Simulation summary

Cs3Bi2AsF18 [P-3]
functional: PBEsol+D3(BJ)
remark: doubtful: it includes the strain energy of another functional's geometry
energy of mixing from CsAsF6 and CsBiF6 in the R-3 structure: 3.433 meV/atom